Calculated properties

Interstitial Li in wurtzite GaN [P63mc] (with the pure elements as reservoirs) was studied in rev-vdW-DF2 with HSE06 band edges (remark: a lower state may be missing; not checked against measurements), where its formation energy with Fermi level in mid gap equals 0.30 eV and its most stable charge with Fermi level in mid gap equals 1 e.